Calculations on 2H-MoTe2 (P63/mmc) with 12.5% of the Mo atoms replaced by Nb (1.6×10²¹ cm⁻³) (ordered uncharged dopants in a bulk layered crystal, r2SCAN+rVV10-optimized lattice of the undoped material, spin-orbit effects ignored) with TASK on r2SCAN+rVV10 geometries (remark: not checked against measurements) yield a Nb character of the CBM of 2.5 % and a conduction-band-edge spin splitting ΔE_c (minority − majority) of 0.033 eV.
Calculations on Nb-doped rutile GeO2 (P42/mnm) with 6.25% of the Ge sites substituted (2.2×10²¹ cm⁻³) (non-SOC calculation, ordered array of neutral impurities, host at its undoped r2SCAN lattice constants) with HSE06 on r2SCAN geometries (remark: not checked against measurements) yield a Nb character of the CBM of 0.5 % and a conduction-band-edge spin splitting ΔE_c (minority − majority) of 0.013 eV.